Calculated properties

With ωB97M-V//ωB97X-D3(BJ), we obtain for gaseous SeMeCl (name: chloro(methyl)selenium) a proportion of Se 4p character in the vertically ionised molecular orbital of 80 %, a proportion of Cl 3p character in the vertically ionised molecular orbital of 16 % and a root-mean-square (RMS) radius of the orbital from which the electron is removed in vertical ionization of 1.6 Å.

Calculations on gaseous SeO(OH) (name: hydroxooxoselenium) with ωB97M-V//ωB97X-D3(BJ) yield a proportion of Se 4p character in the vertically ionised molecular orbital of 56 %, a proportion of O 2p character in the vertically ionised molecular orbital of 42 % and a root-mean-square (RMS) radius of the orbital from which the electron is removed in vertical ionization of 1.5 Å.

With ωB97M-V//ωB97X-D3(BJ), we obtain for gaseous SeCl(NHMe) (name: chloro(methylamido)selenium) a proportion of Se 4p character in the vertically ionised molecular orbital of 77 %, a proportion of Cl 3p character in the vertically ionised molecular orbital of 19 % and a root-mean-square (RMS) radius of the orbital from which the electron is removed in vertical ionization of 1.6 Å.

Calculations on gaseous SeH(NHMe) (name: hydrido(methylamido)selenium) with ωB97M-V//ωB97X-D3(BJ) yield a proportion of Se 4p character in the vertically ionised molecular orbital of 89 %, a proportion of N 2p character in the vertically ionised molecular orbital of 6 % and a root-mean-square (RMS) radius of the orbital from which the electron is removed in vertical ionization of 1.5 Å.